DFT results

## InBAsP (I212121)
LAK results
remark: doubtful: it includes the strain energy of another functional's geometry
alloy formation enthalpy from the P-4m2 parent compounds InBAs2 and InBP2: 1.501 meV atom⁻¹